gas-phase reaction Nb(OEt)5 + H2O → Nb(OH)(OEt)4 + EtOH / transition-state theory on r2SCAN-D4//PBE0-D3(BJ) (remark: not checked against measurements; the saddle lies below the separated products; the reactants first form a complex; the barrier from the reactants' complex may be much higher) / log10 k_eff (s⁻¹) per molecule at 100 Pa co-reactant pressure and 200 °C: 4.2 / log10 k_eff (s⁻¹) per molecule at 100 Pa co-reactant pressure and 300 °C: 3.8 / log10 k_eff (s⁻¹) per molecule at 100 Pa co-reactant pressure and 400 °C: 3.5
gas-phase reaction SiH2(NHtBu)2 + NH3 → SiH(NH2)(NHtBu)2 + H2 / transition-state theory on r2SCAN-D4//PBE0-D3(BJ) (remark: not checked against measurements; the barrier from the reactants' complex may be much higher) / log10 k_eff (s⁻¹) per molecule at 100 Pa co-reactant pressure and 200 °C: -11.9 / log10 k_eff (s⁻¹) per molecule at 100 Pa co-reactant pressure and 300 °C: -9.6 / log10 k_eff (s⁻¹) per molecule at 100 Pa co-reactant pressure and 400 °C: -7.9
the gas-phase reaction TiCp(OMe)3 + NH3 → Ti(NH2)(OMe)3 + CpH / transition-state theory on PBE0-D3(BJ) (remark: not checked against measurements; the barrier from the reactants' complex may be much higher) / log10 k_eff (s⁻¹) per molecule at 100 Pa co-reactant pressure and 200 °C: -9.2 / log10 k_eff (s⁻¹) per molecule at 100 Pa co-reactant pressure and 300 °C: -7.2 / log10 k_eff (s⁻¹) per molecule at 100 Pa co-reactant pressure and 400 °C: -5.7
gas-phase reaction B(OMe)3 + H2S → B(OMe)2(SH) + MeOH / transition-state theory on PBE0-D3(BJ) (remark: not checked against measurements; the barrier from the reactants' complex may be much higher) / log10 k_eff (s⁻¹) per molecule at 100 Pa co-reactant pressure and 200 °C: -9.2 / log10 k_eff (s⁻¹) per molecule at 100 Pa co-reactant pressure and 300 °C: -7.1 / log10 k_eff (s⁻¹) per molecule at 100 Pa co-reactant pressure and 400 °C: -5.6
gas-phase reaction NiCp2 + H2 → NiCpH + CpH / transition-state theory on ωB97M(2)//PBE0-D3(BJ) (remark: not checked against measurements; oxidative addition wasn't searched) / log10 k_eff (s⁻¹) per molecule at 100 Pa co-reactant pressure and 200 °C: -15.9 / log10 k_eff (s⁻¹) per molecule at 100 Pa co-reactant pressure and 300 °C: -12.2 / log10 k_eff (s⁻¹) per molecule at 100 Pa co-reactant pressure and 400 °C: -9.7
gas-phase reaction SeBr2 + NH3 → SeBr(NH2) + HBr / transition-state theory on PBE0-D3(BJ) (remark: not checked against measurements; the saddle lies below the separated products; the barrier from the reactants' complex may be much higher) / log10 k_eff (s⁻¹) per molecule at 100 Pa co-reactant pressure and 200 °C: -0.2 / log10 k_eff (s⁻¹) per molecule at 100 Pa co-reactant pressure and 300 °C: 0.2 / log10 k_eff (s⁻¹) per molecule at 100 Pa co-reactant pressure and 400 °C: 0.5
gas-phase reaction TaBr5 + H2S → TaBr4(SH) + HBr / transition-state theory on ωB97M(2)//PBE0-D3(BJ) (remark: not checked against measurements; the barrier from the reactants' complex may be much higher) / log10 k_eff (s⁻¹) per molecule at 100 Pa co-reactant pressure and 200 °C: -0.9 / log10 k_eff (s⁻¹) per molecule at 100 Pa co-reactant pressure and 300 °C: -0.3 / log10 k_eff (s⁻¹) per molecule at 100 Pa co-reactant pressure and 400 °C: 0.1
the gas-phase reaction Zn(iPr)2 + NH3 → Zn(iPr)(NH2) + C3H8 / transition-state theory on PBE0-D3(BJ) (remark: not checked against measurements; the barrier from the reactants' complex may be much higher) / log10 k_eff (s⁻¹) per molecule at 100 Pa co-reactant pressure and 200 °C: -8.7 / log10 k_eff (s⁻¹) per molecule at 100 Pa co-reactant pressure and 300 °C: -6.7 / log10 k_eff (s⁻¹) per molecule at 100 Pa co-reactant pressure and 400 °C: -5.3
gas-phase reaction V(OtBu)4 + H2O → V(OH)(OtBu)3 + tBuOH / transition-state theory on PBE0-D3(BJ) (remark: not checked against measurements; the barrier from the reactants' complex may be much higher) / log10 k_eff (s⁻¹) per molecule at 100 Pa co-reactant pressure and 200 °C: -3.3 / log10 k_eff (s⁻¹) per molecule at 100 Pa co-reactant pressure and 300 °C: -2.3 / log10 k_eff (s⁻¹) per molecule at 100 Pa co-reactant pressure and 400 °C: -1.7
gas-phase reaction AsCl3 + HF → AsFCl2 + HCl / transition-state theory on ωB97M(2)//PBE0-D3(BJ) (remark: not checked against measurements; the barrier from the reactants' complex may be much higher) / log10 k_eff (s⁻¹) per molecule at 100 Pa co-reactant pressure and 200 °C: -8.8 / log10 k_eff (s⁻¹) per molecule at 100 Pa co-reactant pressure and 300 °C: -6.7 / log10 k_eff (s⁻¹) per molecule at 100 Pa co-reactant pressure and 400 °C: -5.2
gas-phase reaction SiMe4 + H2O → SiMe3(OH) + CH4 / transition-state theory on ωB97M-V//PBE0-D3(BJ) (remark: not checked against measurements; the barrier from the reactants' complex may be much higher) / log10 k_eff (s⁻¹) per molecule at 100 Pa co-reactant pressure and 200 °C: -19.0 / log10 k_eff (s⁻¹) per molecule at 100 Pa co-reactant pressure and 300 °C: -15.1 / log10 k_eff (s⁻¹) per molecule at 100 Pa co-reactant pressure and 400 °C: -12.4
gas-phase reaction Ta(OEt)5 + H2S → Ta(OEt)4(SH) + EtOH / transition-state theory on r2SCAN-D4//PBE0-D3(BJ) (remark: not checked against measurements; the saddle lies below the separated products; the barrier from the reactants' complex may be much higher) / log10 k_eff (s⁻¹) per molecule at 100 Pa co-reactant pressure and 200 °C: 1.1 / log10 k_eff (s⁻¹) per molecule at 100 Pa co-reactant pressure and 300 °C: 1.2 / log10 k_eff (s⁻¹) per molecule at 100 Pa co-reactant pressure and 400 °C: 1.3
gas-phase reaction TiCp2Me2 + H2 → TiCp2HMe + CH4 / transition-state theory on CCSD(T)//ωB97M-V (remark: not checked against measurements) / log10 k_eff (s⁻¹) per molecule at 100 Pa co-reactant pressure and 200 °C: -6.4 / log10 k_eff (s⁻¹) per molecule at 100 Pa co-reactant pressure and 300 °C: -4.8 / log10 k_eff (s⁻¹) per molecule at 100 Pa co-reactant pressure and 400 °C: -3.6
gas-phase reaction V(OMe)4 + NH3 → V(NH2)(OMe)3 + MeOH / transition-state theory on ωB97M(2)//PBE0-D3(BJ) (remark: not checked against measurements; the barrier from the reactants' complex may be much higher) / log10 k_eff (s⁻¹) per molecule at 100 Pa co-reactant pressure and 200 °C: -4.0 / log10 k_eff (s⁻¹) per molecule at 100 Pa co-reactant pressure and 300 °C: -2.8 / log10 k_eff (s⁻¹) per molecule at 100 Pa co-reactant pressure and 400 °C: -2.0
the gas-phase reaction ZnI2 + H2S → ZnI(SH) + HI / transition-state theory on ωB97M-V//PBE0-D3(BJ) (remark: not checked against measurements; the barrier from the reactants' complex may be much higher) / log10 k_eff (s⁻¹) per molecule at 100 Pa co-reactant pressure and 200 °C: -2.8 / log10 k_eff (s⁻¹) per molecule at 100 Pa co-reactant pressure and 300 °C: -1.6 / log10 k_eff (s⁻¹) per molecule at 100 Pa co-reactant pressure and 400 °C: -0.7
the gas-phase reaction Ru(tBu-amd)2(CO)2 + H2 → RuH(tBu-amd)(CO)2 + HtBu-amd, tBu-amd: N,N'-di-tert-butylacetamidinato / transition-state theory on ωB97M-V//PBE0-D3(BJ) (remark: not checked against measurements; oxidative addition wasn't searched) / log10 k_eff (s⁻¹) per molecule at 100 Pa co-reactant pressure and 200 °C: -12.5 / log10 k_eff (s⁻¹) per molecule at 100 Pa co-reactant pressure and 300 °C: -9.6 / log10 k_eff (s⁻¹) per molecule at 100 Pa co-reactant pressure and 400 °C: -7.6
gas-phase reaction ZrBr4 + NH3 → ZrBr3(NH2) + HBr / transition-state theory on CCSD(T)//PBE0-D3(BJ) (remark: not checked against measurements; the barrier from the reactants' complex may be much higher) / log10 k_eff (s⁻¹) per molecule at 100 Pa co-reactant pressure and 200 °C: -5.5 / log10 k_eff (s⁻¹) per molecule at 100 Pa co-reactant pressure and 300 °C: -3.9 / log10 k_eff (s⁻¹) per molecule at 100 Pa co-reactant pressure and 400 °C: -2.8
gas-phase reaction HfCl4 + HF → HfFCl3 + HCl / transition-state theory on CCSD(T)//PBE0-D3(BJ) (remark: not checked against measurements; the reactants first form a complex; the barrier from the reactants' complex may be much higher) / log10 k_eff (s⁻¹) per molecule at 100 Pa co-reactant pressure and 200 °C: 2.7 / log10 k_eff (s⁻¹) per molecule at 100 Pa co-reactant pressure and 300 °C: 2.9 / log10 k_eff (s⁻¹) per molecule at 100 Pa co-reactant pressure and 400 °C: 3.0
the gas-phase reaction MoCl5 + SiH4 → MoHCl4 + SiH3Cl / transition-state theory on r2SCAN-D4//PBE0-D3(BJ) (remark: not checked against measurements) / log10 k_eff (s⁻¹) per molecule at 100 Pa co-reactant pressure and 200 °C: -3.7 / log10 k_eff (s⁻¹) per molecule at 100 Pa co-reactant pressure and 300 °C: -2.6 / log10 k_eff (s⁻¹) per molecule at 100 Pa co-reactant pressure and 400 °C: -1.8
gas-phase reaction Ta(NMe2)5 + HF → TaF(NMe2)4 + HNMe2 / transition-state theory on PBE0-D3(BJ) (remark: not checked against measurements; the reactants first form a complex; the barrier from the reactants' complex may be much higher) / log10 k_eff (s⁻¹) per molecule at 100 Pa co-reactant pressure and 300 °C: 6.4 / log10 k_eff (s⁻¹) per molecule at 100 Pa co-reactant pressure and 400 °C: 5.8
gas-phase reaction SiMe(NMe2)3 + NH3 → SiMe(NH2)(NMe2)2 + HNMe2 / transition-state theory on ωB97M(2)//PBE0-D3(BJ) (remark: not checked against measurements; the barrier from the reactants' complex may be much higher) / log10 k_eff (s⁻¹) per molecule at 100 Pa co-reactant pressure and 200 °C: -15.6 / log10 k_eff (s⁻¹) per molecule at 100 Pa co-reactant pressure and 300 °C: -12.6 / log10 k_eff (s⁻¹) per molecule at 100 Pa co-reactant pressure and 400 °C: -10.4
gas-phase reaction TiEt4 + HF → TiEt3F + C2H6 / transition-state theory on ωB97M-V (remark: not checked against measurements; the reactants first form a complex; the barrier from the reactants' complex may be much higher) / log10 k_eff (s⁻¹) per molecule at 100 Pa co-reactant pressure and 200 °C: 2.9 / log10 k_eff (s⁻¹) per molecule at 100 Pa co-reactant pressure and 300 °C: 2.8 / log10 k_eff (s⁻¹) per molecule at 100 Pa co-reactant pressure and 400 °C: 2.7
gas-phase reaction Hf(OEt)4 + HF → HfF(OEt)3 + EtOH / transition-state theory on PBE0-D3(BJ) (remark: not checked against measurements; the reactants first form a complex; the barrier from the reactants' complex may be much higher) / log10 k_eff (s⁻¹) per molecule at 100 Pa co-reactant pressure and 200 °C: 6.1 / log10 k_eff (s⁻¹) per molecule at 100 Pa co-reactant pressure and 300 °C: 5.3 / log10 k_eff (s⁻¹) per molecule at 100 Pa co-reactant pressure and 400 °C: 4.7
gas-phase reaction InMe2(dmp) + H2O → InMe2(OH) + NMe2Pr, dmp: 3-dimethylaminopropyl / transition-state theory on ωB97M-V//PBE0-D3(BJ) (remark: not checked against measurements; the barrier from the reactants' complex may be much higher) / log10 k_eff (s⁻¹) per molecule at 100 Pa co-reactant pressure and 200 °C: -6.3 / log10 k_eff (s⁻¹) per molecule at 100 Pa co-reactant pressure and 300 °C: -4.8 / log10 k_eff (s⁻¹) per molecule at 100 Pa co-reactant pressure and 400 °C: -3.7